First-principles data

We ran r2SCAN+rVV10 on the etch step (*N)2SiF2 + H2S(g) → (*N)SiF2(SH) + *NH (H2S breaking the Si-N back bond; once the site has reacted with 1 HF; the site also has a dative bond to *NH2) on β-Si₃N₄(0001) slab capped with 6.0 NH₂/nm² and 6.0 NH/nm² (cell area 1.50 nm²) and found that its Si-S distance at the transition state (a bond that the reaction forms) is 2.34 Å, its N-H distance at the transition state (a bond that the reaction forms) is 1.55 Å, its scissile S–H bond length in the transition structure is 1.60 Å, its scissile Si–N bond length in the transition structure is 2.41 Å and its ν_imag(TS) (lower bound) is 1122 cm-1. When the etch step (*O)3SiF + H2S(g) → (*O)2SiF(SH) + *OH (H2S breaking the Si-O back bond) on amorphous SiO₂ surface with a coverage of 4.1 OH/nm² (cleavage of the 1.63 Å bond of the Si initially coordinated by F at 1.58 Å and O at 1.60, 1.61 and 1.63 Å, cell area 1.45 nm²) is calculated with r2SCAN+rVV10 (remark: one patch of a glass that a learned potential made; one site of one small amorphous model; the reference surface relaxed to a lower form; the surface is metastable, as it has a lower form), the Si-S distance at the transition state (a bond that the reaction forms) is 2.36 Å, the O-H distance at the transition state (a bond that the reaction forms) is 1.14 Å, the scissile S–H bond length in the transition structure is 1.72 Å, the scissile Si–O bond length in the transition structure is 1.84 Å and the ν_imag(TS) (lower bound) is 630 cm-1.